{"formula": "BaNiSn3", "sg": "I4mm", "xc": "DFT-PBEsol", "remark": "without LO-TO splitting", "highest zone-center phonon frequency [cm-1]": 206}
{"formula": "Ruddlesden–Popper Cs3Cd2Cl7", "xc": "DFT-PBEsol", "remark": "without LO-TO splitting", "highest zone-center phonon frequency [cm-1]": 230}
{"formula": "InAgCu2Sn8", "sg": "I4/mmm", "xc": "DFT-PBEsol", "remark": "without LO-TO splitting", "highest zone-center phonon frequency [cm-1]": 154}
{"formula": "MoPt3", "sg": "Pmmm", "xc": "DFT (r2SCAN)", "remark": "without LO-TO splitting", "highest zone-center phonon frequency [cm-1]": 193}
{"formula": "ordered Ca0.25Sr0.75S", "sg": "P4/mmm", "case": "+1.5% equibiaxial strain in (100)", "xc": "r2SCAN+D3(BJ)-ATM", "remark": "without LO-TO splitting", "highest zone-center phonon frequency [cm-1]": 274}
{"formula": "OsCuAl", "sg": "P4/nmm", "xc": "hybrid DFT (HSE06)", "remark": "without LO-TO splitting", "highest zone-center phonon frequency [cm-1]": 325}
{"formula": "InGa3P2As2", "sg": "Amm2", "xc": "SevenNet-0 (machine-learned potential)", "remark": "without LO-TO splitting", "highest zone-center phonon frequency [cm-1]": 323}
{"formula": "SrRuP", "sg": "P4/nmm", "case": "(001) biaxial strain, ε_∥ = -2.4%, ε_⊥ = 0", "xc": "DFT-PBEsol", "remark": "without LO-TO splitting", "highest zone-center phonon frequency [cm-1]": 383}
{"formula": "Ga2BiPO8", "sg": "Cmmm", "xc": "SevenNet-0 (machine-learned potential)", "remark": "without LO-TO splitting", "highest zone-center phonon frequency [cm-1]": 757}
{"formula": "AgTeF6", "sg": "Fm-3m", "case": "+1.6% equibiaxial strain in (111)", "xc": "hybrid DFT (HSE06)", "remark": "without LO-TO splitting", "highest zone-center phonon frequency [cm-1]": 495}
{"formula": "HfRuSn", "sg": "F-43m", "xc": "DFT (LDA)", "remark": "without LO-TO splitting", "highest zone-center phonon frequency [cm-1]": 174}
{"formula": "SrCaAsBr", "sg": "R3m", "xc": "PET-MAD-S 1.6+D3(BJ) (machine-learned potential)", "remark": "without LO-TO splitting", "highest zone-center phonon frequency [cm-1]": 209}
{"formula": "V2NAs", "sg": "P63/mmc", "xc": "PET-OMAD-S (machine-learned potential)", "remark": "without LO-TO splitting", "highest zone-center phonon frequency [cm-1]": 592}
{"formula": "Ta2In", "sg": "I4/mmm", "xc": "PET-OMat-S (machine-learned potential)", "remark": "without LO-TO splitting", "highest zone-center phonon frequency [cm-1]": 185}
{"formula": "Ni2AuSn2", "sg": "P3m1", "case": "at a pressure of 3 GPa", "xc": "DFT-PBEsol", "remark": "without LO-TO splitting", "highest zone-center phonon frequency [cm-1]": 251}
{"formula": "Mg2Pb3", "sg": "R-3m", "case": "shear strain of +2.4% between the [0001] and [11-20] directions", "xc": "DFT-PBEsol", "remark": "without LO-TO splitting", "highest zone-center phonon frequency [cm-1]": 202}